Simulation summary

Formula; Space group; Case; Theory; Remark; Substitution energy [eV]
Zr2WTi2C5; R-3m; P-on-C substitution (next to 6 Ti), 1 in 20; OFR2; doubtful: it includes the strain energy of another functional's geometry; 0.50
YLuO3; Cm; Zr-on-Lu substitution (site 2 of 3), 1 in 6; r2SCAN+rVV10; doubtful: it includes the strain energy of another functional's geometry; 2.08
V2MoSe6; P-1; W-on-Mo substitution, 1 in 4; SOGGA; doubtful: it includes the strain energy of another functional's geometry; 0.44
tantalum monocarbide (TaC); P63/mmc; Zr-on-Ta substitution, 1 in 18; DFT (r2SCAN); -; -0.26
Zr2V3Cr; R-3m; Na-on-Zr substitution, 1 in 8; PET-MAD-S 1.6 (machine-learned potential); -; 3.57
ZnAlPS; R3m; B-on-Zn substitution, 1 in 16; DFT (r2SCAN); doubtful; 3.83
RhCo8S8; I4/mmm; Mn-on-Co substitution, 1 in 16; DFT (r2SCAN); doubtful: the cells may be in different spin or electronic states, so their differences needn't come from the stated change; -0.30
Zr2Si; I4/mcm; Ir substituting for Zr, 1 in 16; DFT (r2SCAN); -; 0.77
RhPd3Te6; R3; Br-on-Te substitution (site 2 of 2), 1 in 18; DFT (PBEsol); -; -0.06
TiWCr2N2; P4mm; C substituting for N (next to 1 Cr, 1 Ti and 4 W), 1 in 8; DFT (PBEsol); -; 0.96
magnesium aluminum oxide (MgAl2O4); Cmcm; Nb-on-Mg substitution, 1 in 10; DFT (PBEsol); -; 5.92
ordered Cd0.4Zn0.6O; R-3m; Mn-on-Zn substitution (site 1 of 2), 1 in 12; r2SCAN+rVV10; -; -0.75
MgAgCuIn; F-43m; Zn substituting for In, 1 in 8; DFT (PBEsol); doubtful; -0.15
wurtzite MgSe; P63mc; Si substituting for Se, 1 in 36; DFT (PBEsol); -; 5.31
LaAgCdP2; P3m1; Co-on-Ag substitution, 1 in 9; r2SCAN+rVV10; -; 0.29
Li8N2Te; I41md; P-on-Te substitution, 1 in 4; DFT (r2SCAN); -; 2.18
WMo3S2Se6; Pm; Cr substituting for Mo (site 2 of 3), 1 in 6; rVV10; -; 0.71
IrSn2; Fm-3m; Pt-on-Ir substitution, 1 in 8; optB86b-vdW; doubtful: it includes the strain energy of another functional's geometry; -0.68
SnPt3S5Te3; P1; Se-on-Te substitution (site 3 of 3), 1 in 6; optB88-vdW; doubtful: it includes the strain energy of another functional's geometry; -0.07
ScZrF6; Fm-3m; Lu-on-Zr substitution, 1 in 4; WC; doubtful: it includes the strain energy of another functional's geometry; -2.51
ZrSn3S5Se3; P3m1; Te-on-S substitution (site 3 of 5), 1 in 15; DFT (LDA); -; 1.24
TiAl3-type Pd3In; I4/mmm; Zr-on-In substitution, 1 in 8; DFT (LDA); doubtful: it includes the strain energy of another functional's geometry; -1.40
Ca2SiS4; Fddd; Na substituting for Ca, 1 in 8; DFT (LDA); doubtful: it includes the strain energy of another functional's geometry; 3.34
Co2NiAg; I4/mmm; Li-on-Ag substitution, 1 in 9; DFT (PBEsol); -; -0.57
Hg5Zn2Se7; P1; Sb-on-Se substitution (site 2 of 4), 1 in 14; hybrid DFT (HSE06); -; 1.88
D022 NbPd3; I4/mmm; Si substituting for Pd (site 2 of 2), 1 in 27; DFT (PBEsol); -; 0.32
InGa5P4As2; Cm; Cd-on-Ga substitution (site 4 of 5), 1 in 15; r2SCAN+SOC; doubtful: it includes the strain energy of another functional's geometry; 1.34
Ga6AsSb5; R3; Al-on-Ga substitution (site 4 of 4), 1 in 12; r2SCAN+rVV10; -; -0.03
MgZn5SeTe5; P1; Hg-on-Zn substitution (site 1 of 5), 1 in 10; PET-OMat-S (machine-learned potential); -; 0.76
Bi3Se4; R-3m; S substituting for Se (6-fold site), 1 in 16; GAM; doubtful: it includes the strain energy of another functional's geometry; 0.10
CoNi3CuAl5; P4mm; Zn-on-Ni substitution (site 1 of 3), 1 in 12; DFT (PBEsol); -; 1.42
ordered GaP0.375As0.5Sb0.125; Pm; Se-on-As substitution (site 2 of 4), 1 in 8; DFT (r2SCAN); doubtful; 0.50